Calculated properties

formula  symmetry  system  theory  remark  average C–C bond length over 4 bonds to the defect C [angstrom]  net μ<sub>spin</sub> [μ_B]
4H-SiC  P63mc  As on Si's site next to C on Si's site, 4H polytype, charge +1, C1 symmetry  r2SCAN  the defect has a further local mode, which wasn't calculated  1.675  0